| crystal | case | theory | shortest bond length from Sc to the ligand's O [Å] | longest bond length from Sc to the ligand's O [Å] | shortest bond length from Sc to water [Å] | longest bond length from Sc to water [Å] |
|---|---|---|---|---|---|---|
| aqueous species Sc(NO3)(H2O)5²⁺ | pentagonal bipyramidal, singlet, ligand bound by 2 O; ligand, in any protonation state: nitrate | B3LYP-D4/C-PCM with no outer waters | 2.246 | 2.254 | 2.135 | 2.194 |